Calculated properties

We ran r²SCAN+rVV10 on a gain peak (mostly the bend of OH bonded to Si; the lower in wavenumber of 2 such) in the infrared difference spectrum (after less before, reacting groups only, field normal to the surface, 20 cm-1 line width) of the step O-H* + SiMe3(NC4H8) → O-SiMe2(NC4H8)* + CH4 on OH-terminated α-cristobalite SiO2(101) with 4.9 single Si-OH groups per nm² (1.6 nm² supercell) (remark: not checked against measurements; the product may have lower forms) and found that its IR intensity increase ΔI per cell, as one line of the same peak height is 9.3 km/mol.
We ran r²SCAN+rVV10 on a gain peak (mostly the antisymmetric C-H stretch of CH3 bonded to Si) in the infrared difference spectrum (after less before, reacting groups only, field normal to the surface, 20 cm-1 line width) of the step SiH3CH3(g) → SiH2CH3* + H* (at the two atoms of one dimer (bare Si and bare Ge)) on pristine Si(001)(2×1) (2.4 nm² supercell) (remark: not checked against measurements; the product may have lower forms) and found that its IR intensity increase ΔI per cell, as one line of the same peak height is 2.6 km/mol.